TaN [P-6m2], Cl migration by the interstitial mechanism, at rest Cl takes a site of N and pushes that atom out, in the fastest direction, along [001], under 1 bar each of HCl and H2, as if the solution stayed dilute and no compound formed / RPBE + harmonic transition-state theory on rescaled r²SCAN geometries and vibrations (remark: not checked against measurements; the small cell strains the interstitial, raising its energy; the small cell strains the saddle, raising its energy; a lower path may have been missed; reaching this path from the most stable site may cost more) / log10 of the permeability in atoms/(m s) (100 °C) -167.6 / log10 of the permeability in atoms/(m s) (400 °C) -85.4 / log10 of the permeability in atoms/(m s) (800 °C) -47.1
cobalt segregated at the Mo(110)∥Si-terminated 3C-SiC(111) coincidence interface, Mo replaced by a solute atom 3.2 Å from the interface, coverage one solute per 0.84 nm², 6 and 5 surface cells matched, relative rotation 19.5°, SiC strained 2.3% and 0.2% / r²SCAN (remark: not checked against measurements; an idealized interface, with no sites tried inside the SiC) / segregation energy from a substitutional site in bulk Mo (negative if bound) -0.39 eV
CH3CH(CH3)NH2* → CH3CH(CH3)NH* + H* on Co/Si-terminated CoSi2(110) / optB88-vdW//rev-vdW-DF2 (remark: the same calculation in rev-vdW-DF2 missed its lab check) / activation barrier from the adsorbed reactant 0.92 eV / energy of the transition state relative to the gas-phase reactant -0.42 eV
hydroxylated w-ZnO(0001) with a bridging OH coverage of 5.6 nm⁻², surface Zn atom (bonded to 3 O, and to F of the adsorbate; 1.2 Å below the adsorbate-free surface's top heavy atom) beside reacted NF3 (split into NO (with O from the slab, on O) and 3 × F (on Zn)), surface coverage 0.92 nm⁻² / r²SCAN on r²SCAN+rVV10 geometries (remark: the slab has an unscreened polarization field; other products may be lower) / Bader charge of Zn (ground state) 1.36 e / Bader charge of Zn (with the core hole, counting its charge) 1.95 e
amorphous In-Zn oxide (In:Zn = 1:2), In atom (bonded to 6 O; 3.75 Å from the defect) at an O vacancy holding one H (charge +1; as H on metal; the missing O was bonded to 1 In and 3 Zn; nearest metals Zn at 1.7 Å, Zn at 2.0 Å, Zn at 2.3 Å, In at 2.8 Å and In at 3.1 Å) / r²SCAN (remark: not checked against measurements; a learned potential made the glass; includes a lasting rearrangement of the glass; without the cell's charged background, about 0.2 eV higher per unit of positive charge; with the core hole its sign may differ) / initial-state In 1s binding-energy shift (relative to its element's mean in the defect-free film) -0.32 eV / initial-state In 1s binding-energy shift (relative to the same atom without the defect) -0.01 eV
N2H4 adsorbed on Ru(0001) precovered with trimethylenemethane at 2.0 per nm², 1.02 nm² cell, tmm: trimethylenemethane / RPBE//rev-vdW-DF2 (remark: the same calculation in rev-vdW-DF2 missed its lab check on clean surfaces) / adsorption energy (negative if bound) -0.27 eV / change in adsorption energy from the clean surface (positive if weaker) 0.52 eV
zirconium carbide (ZrC) [Fm-3m], Os diffusing by the vacancy mechanism, on the C sublattice, in a pair with one C vacancy / PBEsol on r²SCAN geometries (remark: the same calculation in r2SCAN missed its lab check) / activation energy of diffusion at a fixed vacancy concentration 1.28 eV
gas-phase dissociation SeCl(NEt2)⁻ (in loosely held pieces) → SeCl⁻ + NEt2 / ωB97M-V//ωB97X-D3(BJ) (remark: not checked against measurements) / dissociation energy at 0 K 1.63 eV
monoclinic gallium oxide, Si-Li pair (Si_Ga–Li_Ga), charge 0, at a 4-fold site of Ga, C1 symmetry, local vibrational mode: the 2nd highest of 3, mainly a stretch of O-Si / r²SCAN / share of the mode's kinetic energy (on an O 1.66 Å from the defect's Si) 0.43 / share of the mode's kinetic energy (on the defect's Si) 0.32 / share of the mode's kinetic energy (on an O 1.67 Å from the defect's Si) 0.07
Zr-O bond scission by aqueous HF2⁻ in Zr(OSiH3)2(OH)-OSiH3 (a model cluster for Zr silicate), explicit solvation by 3 further H2O, 1 mol dm⁻³ etchant, mechanism in which the metal first coordinates the new ligand / LC-ωPBE-D3(BJ)/SMD//B3LYP-D4 (remark: this method missed its lab check; includes the metal's uptake of water; the metal may hold too few waters; forms with a further bridge, which can be much lower, were left out) / Gibbs energy of the reactant complex relative to the separated reactants (25 °C) -31.1 kJ/mol / Gibbs energy of the first transition state relative to the separated reactants (Zr-F forms and Zr-O breaks, 25 °C) 23.2 kJ/mol / Gibbs energy of the first intermediate relative to the separated reactants (with the bond whole and a new group other than water on the metal, 25 °C) -70.4 kJ/mol / Gibbs energy of the second transition state relative to the separated reactants (Zr-F forms and Zr-O breaks, 25 °C) -21.4 kJ/mol / Gibbs energy of the second intermediate relative to the separated reactants (with the bond whole and a new group other than water on the metal, 25 °C) -94.9 kJ/mol / Gibbs energy of the third transition state relative to the separated reactants (H transfer, 25 °C) -60.3 kJ/mol
V_O near the interface of orthorhombic HfO2 with its (100) face on amorphous SiO2, at a depth of 0.7 Å inside the orthorhombic HfO2, measured from interface 1, with 2 Hf nearest neighbours / HISS (remark: one site in one model; a lower state of another sort isn't counted; the same calculation in HSE06 missed its lab check) / transition level above valence band of orthorhombic HfO2 (+2/+1) 5.06 eV
zinc-blende GaP [F-43m], O on P's site next to O on P's site, charge +2, C2v symmetry, local vibrational mode: the 2nd highest of 6 found about its light atoms, shared by the defect's O and O / PBEsol at r²SCAN's lattice / harmonic wavenumber (64-site cell, one k-point) 414 cm-1